Simulation summary

RPBE run on silicon dangling bond backed by two Si and one O near the interface of SiO2 on Si0.75Ge0.25(001) biaxially strained to Si, 0.7 Å into the Si0.75Ge0.25 from interface 2, total charge 0, reaction: Si-H + H′2 → Si-H′ + HH′ (remark: one path at one site in one model; the same calculation in HSE06 missed its lab check) finished: ΔE‡ (forward) = 1.34 eV
HSE06 on r²SCAN geometries run on ZnO (#186), Br_O at the PSF on the (11-20) plane, R = 1/2[1-101], q = +1 (remark: not checked against measurements) finished: segregation energy at the site closest to the fault plane (negative = bound) = -0.441 eV
transition-state theory on r²SCAN+rVV10 run on amorphous SiO2 with 4.1 OH per nm², (1-ethyl-1,4-cyclohexadiene)(ethylbenzene)ruthenium adsorbed on a full inhibitor layer of acetic acid (bound by AcOH + OH* → C2H3O2* + H2O; 3.4 per nm²), less one molecule per cell,, 1.45 nm² cell, gas at 10 Pa (remark: not checked against measurements; crowded by its periodic images; one patch of a glass that a learned potential made; the slab has a lower form; with estimated vibrations) finished: lg θ_eq for molecular adsorption at 250 °C, with no reactions considered = -8.3
harmonic transition-state theory on r²SCAN+rVV10//rev-vdW-DF2 run on reaction Ta(CH3O)* + H* → Ta* + CH3OH* on Si-terminated TaSi2(10-12) (remark: the same calculation in rev-vdW-DF2 missed its lab check on barriers; the saddle is only one stage's, and another may be higher; DFT didn't follow the whole path) finished: log10(k_f/s⁻¹) at 200 °C, per site at unit coverages = -15.4, log10(k_f/s⁻¹) at 300 °C, per site at unit coverages = -10.5, log10(k_f/s⁻¹) at 400 °C, per site at unit coverages = -7.1, base-10 logarithm of the per-site reverse rate constant in s⁻¹ at 300 °C and unit coverages = 11.9
r²SCAN+rVV10 run on Mo(110) surface carrying 28.6 adsorbed hydrogen atoms per nm², with no termination before adsorption, 0.84 nm^2 surface supercell (remark: a rebuilt layer, which a real surface needn't reach) finished: mean atoms-in-molecules (AIM) charge by Bader partitioning for added H with Mo coordination number 2 = -0.36 e, mean H-Mo bond length for added hydrogen bonded to 2 Mo = 1.861 Å
HSE06 ΔSCF on r²SCAN+rVV10 geometries run on hydroxylated α-Al2O3(0001) slab carrying 15.3 bridging OH groups per square nanometer of surface, Al atom (in CH4Al; bonded to H and C, and to 2 O of the surface) of reacted AlMe (turned into CH4Al (with H from the slab, on O)), 0.73 nm⁻² coverage (remark: its lab check passed, but had no case like this; its calibration, in a metal, may not carry over; other products may be lower) finished: Al 2p3/2 BE (vs. E_vac of the adsorbate-free surface, one-point calibration to experiment) = 77.40 eV
DFT-r2SCAN run on c-Si, substitutional S impurity paired with the N interstitial, charge +1, Cs symmetry, local vibrational mode: the highest of 3 finished: ω_harm = 1046 cm-1, vibrational wavenumber in the harmonic approximation using a cell with 64 sites and a single k point = 1057 cm-1, harmonic LVM frequency (defect nitrogen as ¹⁵N instead of ¹⁴N) = 1017 cm-1
optB88-vdW//rev-vdW-DF2 run on the reaction Ni(CH3CH(CH2)CH3)Cl* → NiCl* + CH3CH(CH2)CH3* on Al/Ni-terminated NiAl(110) (remark: the same calculation in rev-vdW-DF2 missed its lab check) finished: barrier height from the adsorbed reactant to the transition state = 0.68 eV
ωB97M-V//ωB97X-D3(BJ) run on gaseous TaCl3Br, name: bromotrichlorotantalum (remark: not checked against measurements; a ground state's spin is unsure) finished: adiabatic electron affinity (AEA) = 2.01 eV, anion vertical detachment energy = 2.38 eV
optB88-vdW//rev-vdW-DF2 run on cyclopentadiene dehydrogenation (C5H6* → C5H5* + H*) on Co/Si-terminated CoSi(100) (remark: the same calculation in rev-vdW-DF2 missed its lab check) finished: barrier height from the adsorbed reactant to the transition state = 0.68 eV, transition-state energy relative to the gas-phase reactant = -0.81 eV
rev-vdW-DF2//r²SCAN+rVV10 run on OH-terminated wz-CoO(0001), 5.7 bridge-bonded OH per nm², a model for cobalt's native oxide, bis(ethylcyclopentadienyl)ruthenium adsorbed on a full inhibitor layer of acetic acid (bound by AcOH + OH* → C2H3O2* + H2O; 5.7 per nm²), simulation cell cross-section 1.40 nm² (remark: not checked against measurements; this method nearly closes the oxide's gap) finished: energy change on adsorption of the intact molecule (negative if bound) = -0.55 eV
DFT-r2SCAN run on a-In–Ga–Zn–O with cation ratio In:Ga:Zn = 2:1:1, O atom (neighbours Ga at 1.87 Å (which has 4 O), Zn at 1.96 Å (4 O), In at 2.21 Å (6 O), In at 2.59 Å (6 O)), quenched structure 7, no defects (remark: not checked against measurements; a learned potential made the glass) finished: O 1s XPS binding energy shift (initial-state approximation) referenced to the mean of all O sites in the defect-free film = 0.23 eV